| Compound | Symmetry | Case | Theory | Result |
|---|---|---|---|---|
| barium zincate | P3$_1$21 | -1% axial strain in the [1$\bar{1}$00] direction | DFT-PBEsol | wavenumber of the lowest-lying optical phonon at the Brillouin zone centre (negative if imaginary) 68.97 cm^-1 |
| CuInSiS$_4$ | I$\bar{4}$ | (001) in-plane biaxial strain of -1% | r2SCAN+D4 | wavenumber of the lowest-lying optical phonon at the Brillouin zone centre (negative if imaginary) 85.80 cm^-1; direction-averaged optical dielectric constant 6.242; orientationally averaged refractive index in the long-wavelength limit 2.498 |